formula, space group, case, functional, remark, result
GaN, -, "substitutional P on the N site next to a F interstitial defect, charge +3, C1 symmetry, local vibrational mode: the highest of 5, mainly a stretch of N-P", HSE06 at r²SCAN's lattice, the structure may be metastable in r2SCAN, harmonic wavenumber 869 cm-1
splitting of surface-bound HCOOH into surface-bound COOH and one H adatom on Ru(101̄5) with C6H5C2H5 preadsorbed at an areal density of 1.8 nm⁻², -, "1.69 nm² cell, PhEt: ethylbenzene", harmonic transition-state theory on RPBE//rev-vdW-DF2, any barrier to entering the layer is left out; the saddle is mainly another motion than the bond's breaking, "log10 of the reaction probability per collision from the gas (300 °C, if the layer doesn't block it) -1.2"
nitrided SiO2 on the polar faces of 4H-SiC, -, O atom (bonded to 3 Si at 1.76 to 1.79 Å; 4.5 Å from the defect's centre; 5.4 Å into the amorphous SiO2 from the interface at the Si face (0001) of 4H-SiC) at an O vacancy (charge +2; 2.3 Å into the amorphous SiO2 from the interface at the C face (000-1) of 4H-SiC) in a stack, PBEsol ΔSCF on HSE06 geometries, atoms' shifts narrowly missed their lab check; one small model of the interface; not converged with the cell's size, core-level O 1s binding-energy shift (relative to the mean line inside the amorphous SiO2 without the defect) 3.17 eV; initial-state part of the O 1s shift (relative to the mean line inside the amorphous SiO2 without the defect) 3.52 eV
elementary step SiF₄* → SiF₃* + F* on the F-precovered (14.8 per nm²) Si-terminated Mo₃Si(110) surface, -, simulation cell of 1.35 nm² in the surface plane, r²SCAN+rVV10//rev-vdW-DF2, "the same calculation in rev-vdW-DF2 missed its lab check on clean surfaces' barriers; the surface itself rearranges; the layer rearranges into a lower form than its reference; the layer has a lower arrangement that the search missed; the barrier may be too high, as the path starts above the reactants' lowest state; counts from the reactant's rearranged layer; the top may be too high, as its layer is in a higher form than the reactant's; may include a further rebuilding of the surface", activation barrier from the adsorbed reactant 2.43 eV
Ge(110) with 1 ML on-top H (one per top Ge) and 26.5 O/nm² adsorbed, -, "removal of one surface atom as Ge(g), lateral cell area of 1.36 nm²", rev-vdW-DF2//r²SCAN+rVV10, "not checked against measurements; a rebuilt layer, which a real surface needn't reach; an upper bound", "removal energy (at the easiest site found, with any ligands taken from the surface) 4.60 eV"
amorphous In-Ga-Zn oxide (In:Ga:Zn = 10:1:1), -, "O atom (bonded to 3 In; 3.05 Å from the defect) at interstitial H (charge +1; as a hydroxyl; nearest metals Zn at 2.5 Å, In at 2.8 Å, In at 2.9 Å, In at 3.0 Å and In at 3.0 Å)", r2SCAN meta-GGA, such values missed their lab check; a learned potential made the glass; the structure isn't a minimum in HSE06; includes a lasting rearrangement of the glass, quadrupole coupling C_Q of ¹⁷O 3.50 MHz; field-gradient asymmetry η 0.38
a-InGaZnO (In:Ga:Zn = 3:1:2), -, "O atom (bonded to 1 In and 2 Ga; 3.28 Å from the defect) at an O vacancy holding one H (charge -1; as H on metal; the missing O was bonded to 1 In and 2 Zn; nearest metals Zn at 1.8 Å, Zn at 2.0 Å, In at 2.1 Å, In at 3.3 Å and Ga at 3.4 Å)", r2SCAN meta-GGA, "such values missed their lab check; a learned potential made the glass; it may ionize in a larger cell; metals trap two of the electrons, and in HSE06 such forms are almost never as stable as charge +1", quadrupole coupling C_Q of ¹⁷O 5.19 MHz; field-gradient asymmetry η 0.14
reaction Ti(N(CH3)2)2Cl* → Ti(N(CH3)2)2* + Cl* on Si/Ti-terminated Ti5Si3(0001), -, -, harmonic transition-state theory on rev-vdW-DF2, this method missed its lab check on barriers; the program warned about an electronic state, "log10 of the forward rate constant in s⁻¹ (200 °C) 8.2; log10 of the forward rate constant in s⁻¹ (300 °C) 9.0; log10 of the forward rate constant in s⁻¹ (400 °C) 9.6; log10 of the backward rate constant in s⁻¹ (300 °C, per site at unit coverages) 4.8"
HfO₂/SiO₂ bilayer on (110) silicon, -, O atom (bonded to 1 Si at 1.63 Å and 1 Hf at 1.91 Å with an angle of 163°; 5.1 Å from the defect's centre; at the SiO2/HfO2 interface nearest the channel's lower face) at interstitial H (charge -1; 0.6 Å into the amorphous SiO2 from the SiO2/HfO2 interface nearest the channel's lower face) in a stack, HSE06 ΔSCF, atoms' shifts narrowly missed their lab check; one small model of the interface, core-level O 1s binding-energy shift (relative to the mean line inside the amorphous SiO2 on the channel's upper face without the defect) -0.84 eV
magnesium interstitial in amorphous Hf₄₁Si₁₁N₄₈, -, "atom relaxed after insertion at the largest voids, unweighted mean over sites", r2SCAN meta-GGA, not checked against measurements; a learned potential made the glass, solution energy (against bulk Mg) 0.47 eV
HfZrO4, Pc, "F on O's site next to Sr on Hf's site, polar orthorhombic phase, Hf and Zr in alternate (001) planes, charge -1, on the O site with 2 Hf at 2.04 to 2.13 Å and 1 Zr at 2.17 Å", r2SCAN meta-GGA, -, Bader charge of O (one atom 2.9 Å from the defect's centre) -1.32 e; Bader charge of O (one atom 3.0 Å from the defect's centre) -1.33 e; Bader charge of O (one atom 3.1 Å from the defect's centre) -1.32 e; Bader charge of O (one atom 3.2 Å from the defect's centre) -1.35 e; Bader charge of O (one atom 3.3 Å from the defect's centre) -1.34 e; Bader charge of O (one atom 3.4 Å from the defect's centre) -1.33 e
gaseous Y(NHMe)3⁻, -, "doublet, anion of: tris(methylamido)yttrium", ωB97X-D3(BJ), -, Y-N distance (center to ligand) 2.190 Å; smallest N-Y-N angle 106 degrees; largest N-Y-N angle 110 degrees
polar orthorhombic ZrO₂ doped with 3.12% Ca (cation-site basis) with both compensating (1.56%) and uncompensated (3.12%) vacancies on the O sites, -, "cell relaxed to zero stress, single Zr₃₁CaO₆₁ SQS, all units switched together via the tetragonal structure", r²SCAN+rVV10, this method missed its lab check; real films switch at far lower fields, intrinsic coercive field from the path's steepest slope (forward) 7.0 MV/cm; intrinsic coercive field from the path's steepest slope (backward) 5.0 MV/cm
a-InGaO (In:Ga = 1:1), -, "O atom (bonded to 3 Ga; 1.54 Å from the defect) at interstitial H (charge -1; as a hydroxyl; nearest metals Ga at 2.3 Å, Ga at 2.6 Å, In at 2.6 Å, Ga at 2.7 Å and In at 2.7 Å)", LAK on r²SCAN geometries, "such values missed their lab check; a learned potential made the glass; metals trap two of the electrons, and in HSE06 such forms are almost never as stable as charge +1; includes a lasting rearrangement of the glass", quadrupole coupling C_Q of ¹⁷O 4.37 MHz
cubic Y2O3, Ia-3, "Al on Y's site next to Al on Y's site, charge +1, spin 1/2, on the Y site with 6 O at a mean 2.28 Å and the Y site with 6 O at a mean 2.28 Å, about C1 symmetry, nucleus: Y with 6 O at 2.22 to 2.38 Å, 4.68 Å from the atom with the most spin", HSE06 hybrid DFT, "a lower, rearranged state exists; the isotropic part lacks core polarization", isotropic ⁸⁹Y hyperfine coupling a -1.79 MHz; axial ⁸⁹Y hyperfine coupling b (A∥ = a + 2b) -0.83 MHz
"MgO (100) surface, no adsorbates", -, "reaction MgCl2* + CH3CN(g) → MgCl2(CH3CN)* at a top Mg atom (originally bonded to 5 O), lateral cell area of 1.41 nm²", RPBE//r²SCAN+rVV10, not checked against measurements; a state may be metastable, reaction energy of the ligand's uptake 0.17 eV
(1̄11)-oriented HfF₄ surface, -, "reaction Hf(NMe2)* + F* + HNMe2(g) → Hf(NMe2)2* + HF(g) at a top Hf atom (originally bonded to 6 F), lateral cell area of 1.78 nm²", r²SCAN+rVV10, not checked against measurements; a state may be metastable, reaction energy of the ligand's uptake 0.94 eV
wurtzite CdSe, P6₃mc, substitutional Pt on the Cd site, r²SCAN+rVV10, this charge state isn't settled, Bader charge of the Pt atom (defect charge +1) 0.19 e
2H-MoS2, P63/mmc, "N on S's site, net spin 1 μB at charge 0 and 0 μB at charge -1", HSE06 hybrid DFT, such energies were too low in their lab check, vertical emission energy if radiative (electron capture at charge 0) 1.06 eV; vertical photoionization energy (electron release from charge -1) 1.12 eV; vertical emission energy if radiative (hole capture at charge -1) 0.21 eV; vertical photoionization energy (hole release from charge 0) 0.27 eV
amorphous Ga-Zn oxide (Ga:Zn = 1:2), -, "O atom (bonded to 1 Ga and 3 Zn; 3.97 Å from the defect) at an O vacancy (charge 0; the missing O was bonded to 1 Ga and 3 Zn; nearest metals Zn at 1.4 Å, Ga at 1.7 Å, Zn at 1.9 Å, Zn at 2.4 Å and Zn at 3.4 Å)", r2SCAN meta-GGA, not checked against measurements; a learned potential made the glass; with the core hole its sign may differ, initial-state O 1s binding-energy shift (relative to its element's mean in the defect-free film) 0.06 eV; initial-state O 1s binding-energy shift (relative to the same atom without the defect) 0.09 eV
the reaction Mo(N(CH3)2)4* + O* → Mo(CH3NCH2)(N(CH3)2)3* + OH* on Mo(321) precovered with 10.8 O per nm², -, 1.67 nm² cell, RPBE//rev-vdW-DF2, "the layer rearranges into a higher form than its reference, and a lower one may exist", activation barrier from the separately adsorbed reactants 1.24 eV
a-InZnO (In:Zn = 5:1), -, metal atom (of those within 4 Å) whose 1s level changes most at an O vacancy (charge +2), LAK on r²SCAN geometries, "such values missed their lab check, which had only other elements; a learned potential made the glass; some sites aren't minima in HSE06; some sites include a lasting rearrangement of the glass", size of the quadrupole coupling C_Q of ¹¹⁵In (mean over 28 sites where that is In) 254 MHz; size of the quadrupole coupling C_Q of ¹¹⁵In (lowest of 28 sites where that is In) 89 MHz; size of the quadrupole coupling C_Q of ¹¹⁵In (highest of 28 sites where that is In) 488 MHz; scatter (1σ) of the size of the quadrupole coupling C_Q of ¹¹⁵In (over 28 sites where that is In) 90 MHz; size of the quadrupole coupling C_Q of ¹¹⁵In (mean over the 6 sites where it's bonded to 4 O) 335 MHz; size of the quadrupole coupling C_Q of ¹¹⁵In (mean over the 18 sites where it's bonded to 5 O) 234 MHz
monoclinic ZrO2, P21/c, "Cl on O's site next to La on Zr's site, charge +1, spin 1/2, on the O site with 3 Zr at a mean 2.09 Å, about C1 symmetry, nucleus: O with 3 Zr at 2.22 to 2.32 Å and 1 Cl at 2.35 Å, with the most spin", HSE06 hybrid DFT, this charge is never the stable one, principal ¹⁷O hyperfine value (smallest in size) 66.5 MHz; principal ¹⁷O hyperfine value (middle in size) 67.2 MHz; principal ¹⁷O hyperfine value (largest in size) -287 MHz; core-polarization part of the isotropic ¹⁷O hyperfine coupling 102 MHz
Ga2O3, C2/m, "cleavage on the (010) plane, β-gallia-type structure, axes b < c < a, β = 104°, cut between atomic planes 1.52 Å apart, with Ga and O outermost on both sides", r²SCAN+rVV10 on r²SCAN geometries, not checked against measurements, "rigid work of separation (both faces together, unrelaxed) 5.42 J/m²; peak traction (in rigid separation, estimated at r2SCAN's peak opening) 40.8 GPa"